1. bare Cu(111), Cl atom (bonded to 3 Cu of the surface; one of 3 alike) of reacted BiCl3 (split into Bi (on Cu) and 3 × Cl (on Cu)), coverage 1.14 per nm²: r²SCAN ΔSCF on r²SCAN+rVV10 geometries (remark: its lab check passed, but had no case like this; other products may be lower) Cl 2p3/2 binding energy (referenced to the Fermi level, calibrated to one measured line) 198.32 eV